DFT results

Q: What does DFT-r2SCAN give for NiMn₂Ge (P4/mmm)?
A: The magnetic moment is 1.95 Bohr magnetons per atom.

Q: What does MGGAC give for NiSnO3 (R-3) (-2.25% uniaxial strain along [11-20])?
A: The magnetic moment is 0.40 Bohr magnetons per atom.

Q: What does DFT-HSE06 give for BaVF6 (R-3m)?
A: The magnetic moment is 0.12 Bohr magnetons per atom.

Task: estimate the SOGGA result for Al₂TiMg₅ (C222).
Answer: magnetic moment 0.12 Bohr magnetons per atom

Task: estimate the DFT-PBEsol result for MnCoTe (F-43m) (-1.5% uniaxial strain along [111]).
Answer: magnetic moment 1.33 Bohr magnetons per atom

Q: What does DFT-r2SCAN give for Pd₇Co (Fm3̄m) (remark: doubtful)?
A: The magnetic moment is 0.57 Bohr magnetons per atom.

Q: What does DFT-PBEsol give for Al₃MnTiHf₂ (P6mm)?
A: The magnetic moment is 0.16 Bohr magnetons per atom.

Q: What does AM05 give for In₂CrY₆N₃ (C2/m)?
A: The magnetic moment is 0.37 Bohr magnetons per atom.